Simulation summary

r²SCAN predicts that BaGa2Al2Se7 (Pmn2_1) has a total magnetic moment per atom of 0.00 μ_B/atom.
r²SCAN gives a (001)-oriented surface of YTaRhIrSb2 (I2_12_12_1) an ionization energy of 3.73 eV.
r²SCAN gives Sr3Pd2Cu (P-3m1) a total magnetic moment per atom of 0.00 μ_B/atom.
PBE0 gives LuMgF5 (P2_1/c) a total magnetic moment per atom of 0.00 μ_B/atom.
GGA-PBEsol gives Th5In3B (P6_3/mcm) a volume per atom of 27.0 Å^3/atom.
r2SCAN+rVV10 gives PbCdSiS4 (Ama2) a volume per atom of 23.4 Å^3/atom.
Boltzmann equation in r2SCAN gives MgB2C2 (Pbcn) a r2SCAN BTE coherent share of κ_lat at 300 K of 2.08 %, a highest-to-lowest directional ratio of lattice thermal conductivity κ_l at 300 K obtained by solving the BTE with r2SCAN force constants of 5.15, a lowest principal lattice thermal conductivity at 300 K from the phonon Boltzmann equation with r2SCAN force constants of 9.55 W m-1 K-1, a mean relative phonon linewidth at 300 K (BTE, r2SCAN) of 0.85 % and a κ_l,avg at T = 300 K (r²SCAN) of 34.4 W m-1 K-1.
HSE gives BaSm2PtO5 (P4/mbm) (remark: 4f levels left out) a calculated E_g^dir of 4.01 eV.
Slack's formula on r2SCAN's elastic constants gives tetraindium triselenide (Pnnm) a κ_lat at 300 K from Slack's equation of 0.9 W m-1 K-1. In the lab, it shows a thermal conductivity of 1 W/(m K) (polycrystal, 298 K, spark plasma sintered, micron-sized grains).
r²SCAN gives LiAg2VS4 (Pmn2_1) a total magnetic moment per atom of 0.00 μ_B/atom.
r2SCAN+U predicts that V2W2O11 (P212121) has a volume per atom of 14.2 Å^3/atom.
r²SCAN gives a (101)-oriented surface of MgPd4Al3 (I4/mmm) an electron work function of 4.04 eV.
r²SCAN predicts that Y6BeI12 (R-3) has a formation energy ΔE_cp relative to the most competing phases of 22 meV/atom.
r2SCAN+rVV10 predicts that YCu2ScTe4 (P2/m) has a bulk modulus B_0 of 50 GPa.
r²SCAN predicts that CuPt-type PtAg has a density of 15.70 g/cm³, a formation energy ΔE_cp relative to the most competing phases of -26 meV/atom, an E_coh per atom of 4.36 eV atom⁻¹ and a DOS at E_F of 0.39 per eV per atom.
r²SCAN predicts that MnBe2As2 (P-3m1) has a bulk modulus B_0 of 85 GPa.